First-principles data

Crystal; System; Theory; Remark; Result
aqueous cleavage of the Ti-N bond of Ti(OOH)(OH)2-NHTi(OH)3 (a cluster model of titanium nitride in peroxide) by HF with H3O⁺; 1 M pre-complexed etchant, +3 explicit H2O, new metal-ligand bond forms first; ωB97M-V/C-PCM//B3LYP-D4; "this method missed its lab check; the metal has fewer neighbors than in many solids, so may react far more easily than its film; the metal may hold too few waters; ωB97M-V's barriers on metals are below measured ones; forms with a further bridge, which can be much lower, were left out"; "largest free energy barrier at 25 °C measured from the reactants or any preceding minimum 32.7 kJ mol⁻¹; log₁₀(k_TST/s⁻¹) per bond (25 °C, [preassociated etchant] = 1 M) 7.1"
hydroxylated monoclinic HfO₂(1̄11) surface (2.3 terminal OH/nm², 2.3 bridging OH/nm²); "N atom (in C6H15HfN2; bonded to 2 C and Hf, and to Hf of the surface; N-C 1.46 to 1.49 Å, N-Hf 2.15 Å, N-surface Hf 2.27 Å) of the adsorbed product of the step O-Hf(NEtMe)3* → O-Hf(NEtMe)(NMeCHMe)* + HNEtMe (earlier: Hf(NEtMe)4 binds at O-H and loses NEtMe as HNEtMe), coverage 0.76 × 10¹⁴ cm⁻²"; HSE06 ΔSCF on r²SCAN+rVV10 geometries; "not checked against measurements; the product may have lower forms"; nitrogen 1s core-level shift (CLS) from the N site with 2 C and one Hf as nearest neighbours in an isolated Hf(NEtMe)4 molecule -0.01 eV
amorphous In2O3; reaction In-O + HBr → In-Br + H-O of one molecule with one In-O bond, mean over 3 typical bonds; PBE0-D3(BJ) on r²SCAN+rVV10 geometries; "the same calculation in r2SCAN+rVV10 missed its lab check on reaction energies; a learned potential made the glass; the search is unsure in glasses with a metal; many such bonds gave no path; at some sites the attacked bond doesn't fully break; at some sites the energy may include a settling of the glass; at some sites the gap nearly closes, so one determinant may be unreliable"; product-state energy with the free molecule plus empty glass as the zero of energy (negative = more stable) 0.92 eV
CCHCC(O)CH₂CH₂CC adsorbed on the Ir(100) surface; -; rev-vdW-DF2; this method missed its lab check; ΔE_form with CH₄, H₂O and H₂ gases as the energy reference 7.41 eV
H loss from adsorbed SiH₂Cl₂ to give SiHCl₂* and H* on the Co/Si termination of CoSi(100) after preadsorption of 4.3 PF₃/nm²; A = 1.17 nm²; rev-vdW-DF2; not checked against measurements; energy change of the surface reaction, each species adsorbed on its own -0.10 eV
amorphous InGaZnO_x (In/Ga/Zn molar ratio 3/2/1); Ga atom (bonded to 4 O at 1.82 to 1.88 Å), sample 8, generated by quenching, no defect introduced; r²SCAN with semicore states; "such values missed their lab check; a learned potential made the glass; the sign means little, as η is near 1"; nuclear quadrupole coupling constant C_Q of ⁷¹Ga 16.4 MHz
W on Si's site near the interface of SiO2 on Si3N4; 1.2 Å into the amorphous SiO2 from interface 2, at a site bonded to 1 N + 3 O; TASK; "one site in one model; the same calculation in HSE06 missed its lab check"; U_eff = E(q+1) + E(q−1) − 2E(q) at q = +1 2.08 eV
a regular As-As bond with added S near the interface of Al2O3 on As-terminated In0.5Ga0.5As(001); 1.2 Å into the In0.5Ga0.5As from interface 1, the upper As-terminated (001) face of In0.5Ga0.5As against Al2O3; HSE06; one site in one model; "total spin magnetisation in charge state -2 0.00 Bohr magnetons; minimum bond length at the S atom (S–As bond), charge state -2 2.249 Å; IAO partial charge on S (charge state -2) -0.32 e"